Simulation summary

1. TiMn₂Te₆ (space group No. 164): rev-vdW-DF2 crystal density 6.688 g/cm3, average nearest-neighbor distance 2.695 angstrom, a 3.775 angstrom, c lattice constant 18.58 angstrom, avg. NN distance at the Te site (3 neighbors) 2.695 angstrom
2. A15 V₃Au, +1% axial strain in the [001] direction: DFT (r2SCAN) crystal density 10.16 g/cm3, average nearest-neighbor distance 2.489 angstrom, shortest Au–neighbor distance in the first coordination shell 2.706 angstrom, longest Au bond length in the first coordination shell 2.725 angstrom, average transverse strain -0.226 %
3. LiAgHgTaTe₄ (space group No. 16): DFT (r2SCAN) crystal density 5.433 g/cm3, average nearest-neighbor distance 2.730 angstrom, a 6.171 angstrom, lattice constant b 6.622 angstrom, c lattice constant 7.530 angstrom, avg. NN distance at the Hg site (4 neighbors) 2.982 angstrom
4. Ba₂CaO₃ (space group No. 164): DFT (r2SCAN) crystal density 5.386 g/cm3, average nearest-neighbor distance 2.622 angstrom, a 3.730 angstrom, c lattice constant 9.284 angstrom, avg. NN distance at the O site (6 neighbors) 2.655 angstrom
5. rock salt gallium(II) telluride, +0.75% axial strain in the [001] direction: DFT (r2SCAN) crystal density 6.495 g/cm3, average nearest-neighbor distance 2.923 angstrom, shortest Te–neighbor distance in the first coordination shell 2.923 angstrom, longest Te bond length in the first coordination shell 2.952 angstrom, average transverse strain -0.238 % [experiment: unstrained GaTe (monoclinic, C2/m): density 5.44 g/cm³]
6. Sr2Bi2O7 (space group C2/m): DFT (r2SCAN) crystal density 5.451 g/cm3, average nearest-neighbor distance 2.081 angstrom, a 7.261 angstrom, lattice constant b 10.64 angstrom, c lattice constant 5.682 angstrom, β (conventional cell) 101.8 degrees
7. Fe3PdTe8 (space group C2/m): DFT-PBEsol crystal density 7.977 g/cm3, average nearest-neighbor distance 2.546 angstrom, a 10.95 angstrom, lattice constant b 7.537 angstrom, c lattice constant 8.504 angstrom, β (conventional cell) 129.8 degrees
8. In₇Te (space group No. 225), -0.75% axial strain in the [110] direction: DFT (r2SCAN) (remark: doubtful: the k-mesh, or the interpolation on it, may be too coarse) crystal density 6.967 g/cm3, average nearest-neighbor distance 3.375 angstrom, shortest In–neighbor distance in the first coordination shell 3.375 angstrom, longest In bond length in the first coordination shell 3.407 angstrom, average transverse strain 0.291 %
9. SrAuNiBiSb (space group No. 129): DFT (r2SCAN) crystal density 9.397 g/cm3, average nearest-neighbor distance 2.785 angstrom, a 4.749 angstrom, c lattice constant 10.56 angstrom, avg. NN distance at the Au site (4 neighbors) 2.844 angstrom
10. Ag3CuY4Te8 (space group P-4): DFT (r2SCAN) crystal density 5.075 g/cm3, average nearest-neighbor distance 2.795 angstrom, a 6.535 angstrom, c lattice constant 13.51 angstrom, avg. NN distance at the Y site (4 neighbors) 2.952 angstrom
11. Ge₂Bi₂Te₅ (space group No. 1), P1 configuration, 61% heteroatomic pairs: hybrid DFT (HSE06) crystal density 6.697 g/cm3, average nearest-neighbor distance 2.836 angstrom, a 7.618 angstrom, lattice constant b 7.678 angstrom, c lattice constant 11.48 angstrom [experiment: Ge2Bi2Te5 (trigonal, P-3m1): density 7.28 g/cm³ (87 K, from X-ray cell)]
12. TaMo2Si2C5 (space group P3m1): DFT (r2SCAN) crystal density 6.716 g/cm3, average nearest-neighbor distance 1.951 angstrom, a 3.160 angstrom, c lattice constant 13.98 angstrom, avg. NN distance at the Ta site (4 neighbors) 2.062 angstrom
13. W₃Hf₂Ta₃C₈ (space group No. 10): DFT-PBEsol crystal density 14.72 g/cm3, average nearest-neighbor distance 2.199 angstrom, a 5.441 angstrom, lattice constant b 3.137 angstrom, c lattice constant 10.38 angstrom, β (conventional cell) 100.1 degrees
14. Fe2PtNi9 (space group P4/mmm): DFT-PBEsol crystal density 10.55 g/cm3, average nearest-neighbor distance 2.455 angstrom, a 3.531 angstrom, c lattice constant 10.54 angstrom, avg. NN distance at the Pt site (12 neighbors) 2.541 angstrom
15. TiTaGaC (space group P-3m1): DFT (r2SCAN) crystal density 9.256 g/cm3, average nearest-neighbor distance 2.308 angstrom, a 3.089 angstrom, c lattice constant 13.48 angstrom, avg. NN distance at the Ti site (3 neighbors) 2.118 angstrom
16. Al₂B₄N₃As₃ (space group No. 38): r²SCAN+D3(BJ) crystal density 3.481 g/cm3, average nearest-neighbor distance 1.697 angstrom, a 6.668 angstrom, lattice constant b 3.158 angstrom, c lattice constant 16.49 angstrom, average Al-site bond length (first coordination sphere) 1.781 angstrom